formula	system	method	remark	result
V_O with added N near the a-Hf0.5Zr0.5O2/a-SiO2 interface	within non-crystalline Hf0.5Zr0.5O2, 1.2 Å from interface no. 1	HISS	one site in one model; a nearby site is lower; a lower state of another sort isn't counted; a lower structure may be missing; not checked against measurements	binding energy (positive if bound) relative to a free N atom (Fermi level at mid-gap of amorphous Hf0.5Zr0.5O2) 3.51 eV
an O vacancy with added N near the interface of amorphous HfO2 on amorphous SiO2	1.2 Å into the amorphous HfO2 from interface 1	HSE	one site in one model; includes a wider rearrangement of the stack; not checked against measurements	binding energy (positive if bound) relative to a free N atom (charge +1 before and after) 4.26 eV
V_O–N pair near the amorphous HfO2/1L WS2 heterointerface	within non-crystalline HfO2, 1.1 Å from interface no. 1	r²SCAN+rVV10	one site in one model; not checked against measurements	binding energy (positive if bound) relative to a free N atom (charge +1 before and after) 4.92 eV
V_O with added N near the a-HfO2/a-InGa3Zn2O8 interface	within non-crystalline HfO2, 2.0 Å from interface no. 1	HISS	one site in one model; includes a wider rearrangement of the stack; a lower state of another sort isn't counted; a lower structure may be missing; the defect moves or rebonds away from this site; not checked against measurements	binding energy (positive if bound) relative to a free N atom (Fermi level at the VBM of amorphous InGa3Zn2O8) 10.84 eV; binding energy (positive if bound) relative to a free N atom (Fermi level at mid-gap of amorphous InGa3Zn2O8) 5.12 eV
V_O with added N near the a-HfO2/a-InGaZn4O7 interface	within non-crystalline InGaZn4O7, 1.8 Å from interface no. 1	HISS	one site in one model; a lower structure may be missing; the defect moves or rebonds away from this site; includes a wider rearrangement of the stack; not checked against measurements	binding energy (positive if bound) relative to a free N atom (Fermi level at the VBM of amorphous InGaZn4O7) 8.41 eV; binding energy (positive if bound) relative to a free N atom (Fermi level at mid-gap of amorphous InGaZn4O7) 3.48 eV